DFT results

NaAuTe in P6_3mc by GGA-PBEsol → lowest optical phonon frequency at Γ (imaginary shown as negative) 24.76 1/cm
BaCo2Ge2 in I4/mmm by MACE-MPA-0 (machine-learned potential) → lowest optical phonon frequency at Γ (imaginary shown as negative) 92.28 1/cm
TiAuZnGa in Pmmm by PET-OMAD-S (machine-learned potential) → lowest optical phonon frequency at Γ (imaginary shown as negative) 77.92 1/cm
Cd5ZnSSe5 in R3, (0001)-plane biaxial strain: +0.5% by HSE12s → lowest optical phonon frequency at Γ (imaginary shown as negative) 41.01 1/cm
Hg3SSeTe in Cm by Stillinger-Weber (force field) → lowest optical phonon frequency at Γ (imaginary shown as negative) 50.37 1/cm
SrH2GeO2BrCl in Cm by MACE-MPA-0 (machine-learned potential) → lowest optical phonon frequency at Γ (imaginary shown as negative) -164.0 1/cm
Ag2Ga2S3Te in C2 by GGA-PBEsol → lowest optical phonon frequency at Γ (imaginary shown as negative) 23.01 1/cm
Rh3PtGa2 in P2/m, (001)-plane biaxial strain: +3% by GGA-PBEsol → lowest optical phonon frequency at Γ (imaginary shown as negative) 66.07 1/cm
GdLiO2 in R-3m by GGA-PBEsol → lowest optical phonon frequency at Γ (imaginary shown as negative) 113.4 1/cm
Hf2Zr2P in P-3m1 by GGA-PBEsol → lowest optical phonon frequency at Γ (imaginary shown as negative) 62.31 1/cm
Ti4GaGeN2 in P-6m2 by GGA-PBEsol → lowest optical phonon frequency at Γ (imaginary shown as negative) 95.97 1/cm, ab-plane electron-phonon resistivity at 300 K 17.73 μΩ cm, ρph(300 K) along c 40.84 μΩ cm, electron-phonon coupling constant λ 0.307, electron mean free path at 300 K 6.914 nm
K2MgTe2 in Ibam by GGA-PBEsol → lowest optical phonon frequency at Γ (imaginary shown as negative) 43.59 1/cm, ⟨ε∞⟩ 4.377, polarization-averaged long-wavelength refractive index 2.092
CaCuF4 in P21/c by GGA-PBEsol → lowest optical phonon frequency at Γ (imaginary shown as negative) 47.46 1/cm
YSc2GaN4 in Pm, with the lattice vectors of YIn2GaN4 by GGA-PBEsol → lowest optical phonon frequency at Γ (imaginary shown as negative) 110.8 1/cm
FrRbAg2Te2 in P-3m1, with the lattice vectors of FrKAg2Te2 by r²SCAN → lowest optical phonon frequency at Γ (imaginary shown as negative) 39.85 1/cm
ScIn3GaN5 in R3m, (0001)-plane biaxial strain: -2.25% by PET-MAD-S 1.6+D3(BJ) (machine-learned potential) → lowest optical phonon frequency at Γ (imaginary shown as negative) 47.73 1/cm